Simulation summary

CaZn5 (space group P6/mmm) | vdW-DF-cx | E_f: -0.26 eV per atom; vs experimental value: formation enthalpy = -138.1 kJ/mol (ξ)
In5GaTe2Se4 (space group Cm), sheet, 1 layer | PBE+D3(BJ) | E_f: -0.32 eV per atom
ordered AlTa0.5Nb0.5O4 (space group P2, no. 3) | GGA-PBE (remark: doubtful: it includes the strain energy of another functional's geometry) | E_f: -2.86 eV per atom
orthorhombic nickel monogermanide | r2SCAN meta-GGA | E_f: -0.28 eV per atom
Sr2ZrTiO6 (space group Fm-3m) | GGA-PBEsol (remark: doubtful: it includes the strain energy of another functional's geometry) | E_f: -3.28 eV per atom
InAgI4 (space group P2/m, no. 10) | MACE-MPA-0+D3(BJ) (machine-learned potential) | E_f: -0.71 eV per atom
ordered GaTe0.25Se0.25S0.5 (space group Pm, no. 6) | GGA-PBE | E_f: -0.46 eV per atom
zinc metasilicate (space group R3c, no. 161) | GGA-PBEsol | E_f: -2.18 eV per atom; vs experimental value: ZnSiO3 (phase not stated): formation enthalpy = -1262 kJ/mol
Nb6SiC2N3 (space group Amm2, no. 38) | optB88-vdW (remark: doubtful: it includes the strain energy of another functional's geometry) | E_f: -0.63 eV per atom
MoW2 (space group Fmmm, no. 69) | PET-OMAD-S (machine-learned potential) | E_f: 0.00 eV per atom
Al5GaSb4As2 (space group Pm, no. 6) | GGA-PBEsol (remark: doubtful: it includes the strain energy of another functional's geometry) | E_f: -0.21 eV per atom
ordered Hf0.5Ti0.5Si (space group P21/m, no. 11) | GGA-PBEsol (remark: doubtful: it includes the strain energy of another functional's geometry) | E_f: -0.85 eV per atom
Ni6InSnBiSb (space group Pmm2) | GGA-PBEsol | E_f: -0.10 eV per atom
ordered ThSi0.5Ge0.5 (space group Pmc21, no. 26) | GGA-PBEsol | E_f: -0.74 eV per atom
alpha-dibismuth triselenide | PBE+D3 (remark: doubtful: it includes the strain energy of another functional's geometry) | E_f: -0.39 eV per atom; vs experimental value: formation enthalpy = -140.2 kJ/mol (298 K)
ordered Al0.75In0.25As (space group P-43m, no. 215) | DFT-LDA | E_f: -0.40 eV per atom
CdSr2BaGe4Si (space group Cm, no. 8) | GGA-PBEsol | E_f: -0.44 eV per atom
ZnCd3Te3Se (space group R3m) | DFT-LDA | E_f: -0.40 eV per atom
Ga2PAs (space group Pmn21) | GGA-PBEsol | E_f: -0.36 eV per atom
GaSc5N6 (space group P-62m, no. 189) | GGA-PBEsol | E_f: -1.64 eV per atom
SnTiCaSrO6 (space group Pmmm, no. 47) | GGA-PBE | E_f: -2.62 eV per atom
ordered AlGaMg0.5Zn0.5O4 (space group Imm2, no. 44) | MACE-MPA-0 (machine-learned potential) | E_f: -2.53 eV per atom
ordered Nb0.5Ta0.5O2 (space group Cm, no. 8), isolated sheet, number of layers: 1 | DFT-LDA (remark: doubtful: it includes the strain energy of another functional's geometry) | E_f: -2.58 eV per atom
AlTiO3 (space group R3c, no. 161) | SevenNet-0 (machine-learned potential) | E_f: -2.87 eV per atom